DFT results

We ran transition-state theory on optB88-vdW//r2SCAN+rVV10 on the reaction MoOCl4 → MoOCl4 (which only trades Cl with the surface, and is left with no bond to it) on Si(100) (2×1) reconstructed surface with every dimer atom capped by one Cl (1.18 nm² supercell, gas pressure 10 Pa) (remark: r2SCAN+rVV10 missed its lab check on sticking probabilities; the saddle covers only part of the step) and found that its Arrhenius activation energy of the reaction from the adsorbed state (250 °C) is 0.96 eV, its log10 of the rate constant of the reaction from the adsorbed state in s⁻¹ (250 °C) is 2.5 and its log10 of the forward rate per site in s⁻¹, ignoring the reverse reaction (250 °C) is -5.4.

We ran transition-state theory on r2SCAN+rVV10 on the reaction Ru(EtCp)2 → C14H17Ru* + H* (by C-H scission; Ru(EtCp)2 = bis(ethylcyclopentadienyl)ruthenium) at a full inhibitor layer of octylphosphonic acid (bound by OctPO3H2 → PC8H18O3* + ½ H2; 5.7 per nm²), less one molecule per cell, on bare Ru(0001) surface (1.57 nm² supercell, gas pressure 10 Pa) (remark: not checked against measurements; from a constrained structure, not a true saddle; the reference layer relaxed to a lower form; with estimated vibrations) and found that its Arrhenius activation energy of the reaction from the adsorbed state (250 °C) is 3.04 eV, its log10 of the prefactor of the reaction from the adsorbed state in s⁻¹ (250 °C) is 12.8, its log10 of the rate constant of the reaction from the adsorbed state in s⁻¹ (250 °C) is -16.4 and its log10 of the reaction probability per collision (250 °C) is -29.8.

We ran transition-state theory on r2SCAN+rVV10 on the reaction aniline → C6H6N* + H* (by C-H scission) on bare Si-Co-Si-terminated CoSi2(111) surface (1.10 nm² supercell, gas pressure 10 Pa) (remark: this method missed its lab check on sticking probabilities) and found that its Arrhenius activation energy of the reaction from the adsorbed state (250 °C) is 0.67 eV, its log10 of the prefactor of the reaction from the adsorbed state in s⁻¹ (250 °C) is 12.2, its log10 of the rate constant of the reaction from the adsorbed state in s⁻¹ (250 °C) is 5.7, its log10 of the reverse rate constant in s⁻¹ (250 °C) is 8.4 and its log10 of the reaction probability per collision (250 °C) is -0.9.

We ran transition-state theory on rev-vdW-DF2//r2SCAN+rVV10 on the reaction Ge-H* + Hf(NEtMe)4 → Ge-Hf(NEtMe)3* + HNEtMe (Hf(NEtMe)4 = tetrakis(ethylmethylamido)hafnium) on Si0.5Ge0.5(100)-(2×1):H (1 H per dimer atom) (1.22 nm² supercell, gas pressure 10 Pa) (remark: this method missed its lab check on sticking probabilities; crowded by its periodic images; one random arrangement of the alloy) and found that its Arrhenius activation energy of the reaction from the adsorbed state (250 °C) is 0.28 eV, its log10 of the rate constant of the reaction from the adsorbed state in s⁻¹ (250 °C) is 10.3, its log10 of the reverse rate constant in s⁻¹ (250 °C) is 12.6 and its log10 of the reaction probability per collision (250 °C) is -2.5.

When the reaction [C6H6N]* + AlCl3 → Cl* + [C6H6N]AlCl2 at a full inhibitor layer of aniline (bound by aniline → C6H6N* + ½ H2; 5.4 per nm²), less one molecule per cell, on bare Cu(111) surface (1.48 nm² supercell, gas pressure 10 Pa) is calculated with transition-state theory on optB88-vdW//r2SCAN+rVV10 (remark: not checked against measurements; a lower path may exist; with estimated vibrations), the Arrhenius activation energy of the reaction from the adsorbed state (250 °C) is 1.20 eV, the log10 of the rate constant of the reaction from the adsorbed state in s⁻¹ (250 °C) is 1.5 and the log10 of the reaction probability per collision (250 °C) is -5.6.

We ran transition-state theory on r2SCAN+rVV10 on the reaction Ru(EtCp)(dmpd) → C14H19Ru* + H* (by C-H scission; Ru(EtCp)(dmpd) = (2,4-dimethylpentadienyl)(ethylcyclopentadienyl)ruthenium) on clean C54-TiSi2(001) surface (1.57 nm² supercell, gas pressure 10 Pa) (remark: this method missed its lab check on sticking probabilities; a higher saddle may lie on the way; the adsorbed molecule has a nearly broken bond; the slab has a lower form; with estimated vibrations) and found that its Arrhenius activation energy of the reaction from the adsorbed state (250 °C) is 0.82 eV, its log10 of the prefactor of the reaction from the adsorbed state in s⁻¹ (250 °C) is 13.4 and its log10 of the rate constant of the reaction from the adsorbed state in s⁻¹ (250 °C) is 5.5.

We ran transition-state theory on HSE06-D3(BJ)//r2SCAN+rVV10 on the reaction F* + MoOCl4 → Cl* + MoOFCl3 on amorphous HfO2 with a surface F density of 6.7 nm⁻² (1.19 nm² supercell, gas pressure 10 Pa) (remark: r2SCAN+rVV10 missed its lab check on sticking probabilities; one patch of a glass that a learned potential made; the slab has a lower form; with estimated vibrations) and found that its Arrhenius activation energy of the reaction from the adsorbed state (250 °C) is 1.27 eV, its log10 of the rate constant of the reaction from the adsorbed state in s⁻¹ (250 °C) is 0.6, its log10 of the reverse rate constant in s⁻¹ (250 °C) is 2.8 and its log10 of the reaction probability per collision (250 °C) is -1.3.

We ran transition-state theory on rev-vdW-DF2//r2SCAN+rVV10 on the reaction Ru(cymene)(chd·H)* + H2 → RuH(cymene)(chd·H)* + H* (with that H on an atom that held the fragment) on hydroxylated monoclinic ZrO2(-111), with 4.5 bridging OH per nm², carrying the product of O-H* + Ru(cymene)(chd) → O-Ru(cymene)(chd·H)* (1.33 nm² cell, gas at 10 Pa) (remark: not checked against measurements; a lower path may exist; with estimated vibrations) and found that its Arrhenius activation energy of the reaction from the adsorbed state (250 °C) is 0.79 eV, its log10 of the rate constant of the reaction from the adsorbed state in s⁻¹ (250 °C) is 5.0, its log10 of the reverse rate constant in s⁻¹ (250 °C) is 7.9 and its log10 of the forward rate per site in s⁻¹, ignoring the reverse reaction (250 °C) is -4.1.

We ran transition-state theory on HSE06-D3(BJ)//r2SCAN+rVV10 on the reaction Si-H* + RuO4 → Si-(RuO4·H)* on (101) face of α-cristobalite (SiO2) bearing 4.9 silicon–hydrogen bonds per square nanometer (1.63 nm² supercell, gas pressure 10 Pa) (remark: r2SCAN+rVV10 missed its lab check on sticking probabilities; a lower, reacted state exists) and found that its Arrhenius activation energy of the reaction from the adsorbed state (250 °C) is 0.37 eV, its log10 of the rate constant of the reaction from the adsorbed state in s⁻¹ (250 °C) is 8.4, its log10 of the reverse rate constant in s⁻¹ (250 °C) is -24.9 and its log10 of the reaction probability per collision (250 °C) is -4.0.

We ran transition-state theory on HSE06-D3(BJ)//r2SCAN+rVV10 on the reaction Ru(EtCp)2 → C14H17Ru* + H* (by C-H scission; Ru(EtCp)2 = bis(ethylcyclopentadienyl)ruthenium) at a full inhibitor layer of acetic acid (bound by AcOH + OH* → C2H3O2* + H2O; 4.1 per nm²) on amorphous MoO3 with 4.1 OH per nm² (a model of molybdenum's native oxide) (1.46 nm² cell, gas at 10 Pa) (remark: not checked against measurements; a structure isn't fully relaxed; its electronic state is in doubt; one patch of a glass that a learned potential made; other bonds change too; the reference layer relaxed to a lower form; with estimated vibrations) and found that its Arrhenius activation energy of the reaction from the adsorbed state (250 °C) is 0.43 eV and its log10 of the rate constant of the reaction from the adsorbed state in s⁻¹ (250 °C) is 8.2.

We ran transition-state theory on r2SCAN+rVV10 on the reaction [C8H17O3P]H* + Ru(EtCp)2 → [C8H17O3P]Ru(EtCp)* + EtCpH (Ru(EtCp)2 = bis(ethylcyclopentadienyl)ruthenium) at a full inhibitor layer of octylphosphonic acid (bound by OctPO3H2 + NH2* → PC8H18O3* + NH3; 4.3 per nm²), less one molecule per cell, on amorphous Si3N4 with 4.3 NH2 and 4.3 NH per nm² (1.16 nm² cell, gas at 10 Pa) (remark: not checked against measurements; from a constrained structure, not a true saddle; its edge-sharing tetrahedra may be unusually reactive; one patch of a glass that a learned potential made; the reference layer relaxed to a lower form; the slab has a lower form; with estimated vibrations) and found that its Arrhenius activation energy of the reaction from the adsorbed state (250 °C) is 1.71 eV, its log10 of the prefactor of the reaction from the adsorbed state in s⁻¹ (250 °C) is 12.9, its log10 of the rate constant of the reaction from the adsorbed state in s⁻¹ (250 °C) is -3.5, its log10 of the reverse rate constant in s⁻¹ (250 °C) is 10.4 and its log10 of the forward rate per site in s⁻¹, ignoring the reverse reaction (250 °C) is -12.9.

When the reaction O-H* + Ru(tmm)(CO)3 → O-Ru(CO)3(tmm·H)* (Ru(tmm)(CO)3 = tricarbonyl(trimethylenemethane)ruthenium) on GaN(0001) with 75% of the surface Ga atoms bearing OH and 25% bearing H2O (1.05 nm² supercell, gas pressure 10 Pa) is calculated with transition-state theory on ωB97M-V//r2SCAN+rVV10 (remark: r2SCAN+rVV10 missed its lab check on sticking probabilities; other bonds change too; the polar slab has an unscreened field; the slab has a lower form; with estimated vibrations), the Arrhenius activation energy of the reaction from the adsorbed state (250 °C) is 1.19 eV, the log10 of the rate constant of the reaction from the adsorbed state in s⁻¹ (250 °C) is 0.5 and the log10 of the forward rate per site in s⁻¹, ignoring the reverse reaction (250 °C) is -8.3.

When the reaction MoCl5 → MoCl4* + Cl* at a full inhibitor layer of butanal (bound by butanal → C4H7O* + ½ H2; 6.1 per nm²) on bare Co(0001) surface (1.47 nm² supercell, gas pressure 10 Pa) is calculated with transition-state theory on optB88-vdW//r2SCAN+rVV10 (remark: not checked against measurements; an unconfirmed saddle; the adsorbed precursor is ionized, so this holds only at about one per cell; the inhibitors move aside, over an unknown barrier; with estimated vibrations), the Arrhenius activation energy of the reaction from the adsorbed state (400 °C) is 2.33 eV, the log10 of the rate constant of the reaction from the adsorbed state in s⁻¹ (400 °C) is -5.3 and the log10 of the forward rate per site in s⁻¹, ignoring the reverse reaction (400 °C) is -11.1.

We ran transition-state theory on HSE06-D3(BJ)//r2SCAN+rVV10 on the reaction [C6H6N]* + MoO2Cl2 → Cl* + [C6H6N]MoO2Cl at a full inhibitor layer of aniline (bound by aniline + OH* → C6H6N* + H2O; 3.3 per nm²), less one molecule per cell, on hydroxylated hexagonal La2O3(0001), with 10.0 OH per nm² (1.20 nm² cell, gas at 10 Pa) (remark: not checked against measurements; from a constrained structure, not a true saddle; the products lie above the transition state; the slab has a lower form; the surface has many forms, and lower ones may exist; with estimated vibrations) and found that its Arrhenius activation energy of the reaction from the adsorbed state (400 °C) is 0.16 eV, its log10 of the rate constant of the reaction from the adsorbed state in s⁻¹ (400 °C) is 12.0 and its log10 of the reaction probability per collision (400 °C) is 0.0.

When the reaction O-H* + Ru(EtCp)2 → O-Ru(EtCp)* + EtCpH (Ru(EtCp)2 = bis(ethylcyclopentadienyl)ruthenium) at a full inhibitor layer of (dimethylamino)trimethylsilane (bound by SiMe3(NMe2) + H* → SiC3H9* + C2H7N; 2.5 per nm²), less one molecule per cell, on amorphous Si2N2O (1.7 NH2/nm², 3.4 OH/nm², 3.4 NH/nm²) (1.18 nm² supercell, gas pressure 10 Pa) is calculated with transition-state theory on ωB97M-V//r2SCAN+rVV10 (remark: not checked against measurements; its edge-sharing tetrahedra may be unusually reactive; one patch of a glass that a learned potential made; the slab has a lower form; with estimated vibrations), the Arrhenius activation energy of the reaction from the adsorbed state (250 °C) is 3.00 eV, the log10 of the rate constant of the reaction from the adsorbed state in s⁻¹ (250 °C) is -16.1, the log10 of the reverse rate constant in s⁻¹ (250 °C) is 8.3 and the log10 of the reaction probability per collision (250 °C) is -26.6.

We ran transition-state theory on optB88-vdW//r2SCAN+rVV10 on the reaction [C5H14NSi]* + HfCl4 → Cl* + [C5H14NSi]HfCl3* at a full inhibitor layer of (dimethylamino)trimethylsilane (bound by SiMe3(NMe2) → SiC5H14N* + ½ H2; 1.9 per nm²) on bare Ir(111) surface (1.59 nm² supercell, gas pressure 10 Pa) (remark: not checked against measurements; a higher saddle may lie on the way; an unconfirmed saddle; with estimated vibrations) and found that its Arrhenius activation energy of the reaction from the adsorbed state (250 °C) is 0.40 eV.

We ran transition-state theory on optB88-vdW//r2SCAN+rVV10 on the reaction O-H* + Ru(EtCp)2 → O-Ru(EtCp)* + EtCpH (Ru(EtCp)2 = bis(ethylcyclopentadienyl)ruthenium) on hydroxylated (0001) face of hexagonal wurtzite ZnO with OH in bridging positions at 5.6 groups per nm² (1.08 nm² supercell, gas pressure 10 Pa) (remark: r2SCAN+rVV10 missed its lab check on sticking probabilities; a higher saddle may lie on the way; the polar slab has an unscreened field) and found that its Arrhenius activation energy of the reaction from the adsorbed state (250 °C) is 1.64 eV, its log10 of the rate constant of the reaction from the adsorbed state in s⁻¹ (250 °C) is -3.4, its log10 of the reverse rate constant in s⁻¹ (250 °C) is 8.8 and its log10 of the reaction probability per collision (250 °C) is -10.9.

We ran transition-state theory on rev-vdW-DF2//r2SCAN+rVV10 on the reaction MoO2(acac)* + H2 → MoHO2* + Hacac on Cu2O(100) with 5.6 bridging OH per nm² (a model of copper's native oxide), carrying the product of O-H* + MoO2(acac)2 → O-MoO2(acac)* + Hacac (1.43 nm² cell, gas at 10 Pa) (remark: not checked against measurements; the precursor's own reaction is doubtful) and found that its Arrhenius activation energy of the reaction from the adsorbed state (250 °C) is 1.14 eV, its log10 of the rate constant of the reaction from the adsorbed state in s⁻¹ (250 °C) is 0.1, its log10 of the reverse rate constant in s⁻¹ (250 °C) is 9.6, its Arrhenius activation energy of desorption of the gaseous product (250 °C) is 0.59 eV, its log10 of the rate constant of desorption of the gaseous product in s⁻¹ (250 °C) is 12.5 and its log10 of the reaction probability per collision (250 °C) is -13.1.

When the reaction Ru(dmbd)(CO)3 → Ru(dmbd)(CO)2* + CO (Ru(dmbd)(CO)3 = tricarbonyl(2,3-dimethylbutadiene)ruthenium) on 4H-SiC(0001) slab with every top-layer silicon atom terminated by one hydrogen atom (0.98 nm² supercell, gas pressure 10 Pa) is calculated with transition-state theory on optB88-vdW//r2SCAN+rVV10 (remark: r2SCAN+rVV10 missed its lab check on sticking probabilities; on the hexagonally stacked one of this polytype's two terraces), the Arrhenius activation energy of the reaction from the adsorbed state (250 °C) is 1.60 eV, the log10 of the rate constant of the reaction from the adsorbed state in s⁻¹ (250 °C) is -1.8, the log10 of the reverse rate constant in s⁻¹ (250 °C) is 9.8 and the log10 of the reaction probability per collision (250 °C) is -14.6.

When the reaction MoCl5 → MoCl4* + Cl* at a full inhibitor layer of acetic acid (bound by AcOH + OH* → C2H3O2* + H2O; 3.4 per nm²), less one molecule per cell, on amorphous WO3 surface bearing 4.1 OH groups per square nanometer, a model of the native oxide on W metal (1.46 nm² supercell, gas pressure 10 Pa) is calculated with transition-state theory on optB88-vdW//r2SCAN+rVV10 (remark: not checked against measurements; a higher saddle may lie on the way; an unconfirmed saddle; one patch of a glass that a learned potential made; with estimated vibrations), the Arrhenius activation energy of the reaction from the adsorbed state (400 °C) is 0.55 eV, the log10 of the rate constant of the reaction from the adsorbed state in s⁻¹ (400 °C) is 8.4, the log10 of the reverse rate constant in s⁻¹ (400 °C) is 6.8 and the log10 of the forward rate per site in s⁻¹, ignoring the reverse reaction (400 °C) is 3.0.

When the reaction Hf(NEtMe)4 → C12H31HfN4* + H* (by C-H scission; Hf(NEtMe)4 = tetrakis(ethylmethylamido)hafnium) at a full inhibitor layer of butanethiol (bound by BuSH → C4H9S* + ½ H2; 6.1 per nm²), less one molecule per cell, on bare W(110) surface (1.48 nm² supercell, gas pressure 10 Pa) is calculated with transition-state theory on optB88-vdW//r2SCAN+rVV10 (remark: not checked against measurements; a higher saddle may lie on the way; the reference layer relaxed to a lower form; with estimated vibrations), the Arrhenius activation energy of the reaction from the adsorbed state (250 °C) is 2.31 eV, the log10 of the rate constant of the reaction from the adsorbed state in s⁻¹ (250 °C) is -12.8, the log10 of the reverse rate constant in s⁻¹ (250 °C) is 8.6 and the log10 of the reaction probability per collision (250 °C) is -25.0.

We ran transition-state theory on optB88-vdW//r2SCAN+rVV10 on the reaction [C6H6N]* + GaMe3 → Me* + [C6H6N]GaMe2 (GaMe3 = trimethylgallium) at a full inhibitor layer of aniline (bound by aniline → C6H6N* + ½ H2; 4.5 per nm²), less one molecule per cell, on clean TiN (100) facet (1.78 nm² supercell, gas pressure 10 Pa) (remark: not checked against measurements; with estimated vibrations) and found that its Arrhenius activation energy of the reaction from the adsorbed state (250 °C) is 0.94 eV, its log10 of the rate constant of the reaction from the adsorbed state in s⁻¹ (250 °C) is 1.6, its log10 of the reverse rate constant in s⁻¹ (250 °C) is 12.2, its Arrhenius activation energy of desorption of the gaseous product (250 °C) is 1.42 eV, its log10 of the rate constant of desorption of the gaseous product in s⁻¹ (250 °C) is 6.1 and its log10 of the reaction probability per collision (250 °C) is -13.0.

When the reaction C4H9O3P* + H* + H2O → BuPO3H2 + OH* at a full inhibitor layer of butylphosphonic acid (bound by BuPO3H2 → PC4H10O3* + H*; 2.8 per nm²) on OH-covered wurtzite CoO(0001) (5.7 bridging OH/nm²) as a model for the native oxide on Co (1.40 nm² supercell, gas pressure 10 Pa) is calculated with transition-state theory on HSE06-D3(BJ)//r2SCAN+rVV10 (remark: r2SCAN+rVV10 missed its lab check on layers' densities and losses; a higher saddle may lie on the way; an unconfirmed saddle; includes a rearrangement of the surface; with estimated vibrations), the Arrhenius activation energy of the reaction from the adsorbed state (250 °C) is 1.27 eV and the log10 of the rate constant of the reaction from the adsorbed state in s⁻¹ (250 °C) is 3.1.

When the reaction InCp → In* + C5H5* (InCp = (cyclopentadienyl)indium) at a full inhibitor layer of (dimethylamino)trimethylsilane (bound by SiMe3(NMe2) → SiC5H14N* + ½ H2; 2.0 per nm²), less one molecule per cell, on bare Mo(110) surface (1.54 nm² supercell, gas pressure 10 Pa) is calculated with transition-state theory on optB88-vdW//r2SCAN+rVV10 (remark: not checked against measurements; with estimated vibrations), the Arrhenius activation energy of the reaction from the adsorbed state (250 °C) is 0.22 eV, the log10 of the rate constant of the reaction from the adsorbed state in s⁻¹ (250 °C) is 11.0, the log10 of the reverse rate constant in s⁻¹ (250 °C) is 6.7 and the log10 of the reaction probability per collision (250 °C) is 0.0.